Simulation summary

Formula	System	Functional	Remark	Infrared intensity (per cell, summed over both in-plane directions) [km/mol]
Si(001)-(2×1):H surface	band of the scissor of SiH2 bonded to two Si (one mode per cell) at the reacting site before the step H* + H* → H2(g) (with one atom from each of two neighbouring top atoms that aren't dimerised (SiH-H and GeH-H); each site atom also has an outer H), 2.4 nm² cell	PBEsol	not checked against measurements; rough, from few k-points	7.5
α-cristobalite SiO2(101) with a single-silanol density of 4.9 nm⁻²	band of the bend of CH bonded to two C (mixed with the C-C stretch of CH bonded to two C; the 3rd highest in wavenumber of 7 such; one mode per cell) at the reacting site after the step O-H* + SiPh(OMe)3 → O-SiPh(OMe)2* + MeOH, 1.6 nm² cell	PBEsol	not checked against measurements; the product may have lower forms; rough, from few k-points	10